TiTaCN (R3m), on the lattice of TiWCN | LDA | density of states within about 0.2 eV of the Fermi energy: 0.302 states/eV per atom | average band velocity magnitude at EF: 7.295 10⁵ m/s
monoclinic SiBr4 (P21/c), -0.75% axial strain in the [001] direction | r2SCAN+rVV10 | calculated band-gap energy: 4.6 eV
hexagonal AlZn (P-6m2) | PET-MAD-S 1.6 (machine-learned potential) | lowest q = 0 optical phonon frequency ν_opt (minus sign if imaginary): 90.01 1/cm
TaNb3As2Sb2 (Cm) | WC | calculated band-gap energy: 0.0 eV
rhombohedral PbSb2Te4 (R-3m) | optB88-vdW | calculated band-gap energy: 0.3 eV
CdZnSi2S6 (R3), +2.25% shear strain between [11-20] and [1-100] | RPBE | calculated band-gap energy: 1.6 eV
rhombohedral Li3Ru3PdO8 (R-3m), cell parameters taken from Li3Fe3PdO8 | LDA+U | net magnetic moment μ: 0.2 Bohr magnetons per atom
orthorhombic MnFePtNi (Pmmm) | LDA (remark: doubtful: it includes the strain energy of another functional's geometry) | formation energy from the elements: -0.1 eV atom⁻¹
trigonal YGe2InTe5 (P3m1), (0001) biaxial strain, ε = -1% | rev-vdW-DF2 | lattice constant a: 4.232 Å | c: 17.26 Å | density: 6.122 g/cm3 | average nearest-neighbor distance: 2.945 Å | shortest Te–neighbor distance in the first coordination shell: 2.865 Å | distance from Te to its farthest first-shell neighbor: 3.221 Å
1T-ZrSe2 (P-3m1), on the lattice of SnSe2 | rev-vdW-DF2 | bulk modulus K: 29 GPa
hexagonal K3Cl2I (P-6m2) | r²SCAN | directionally averaged hole effective mass (harmonic mean): 1.056 mₑ
monoclinic ordered Ta0.25Nb0.75P (C2) | mBJ | calculated band-gap energy: 0.0 eV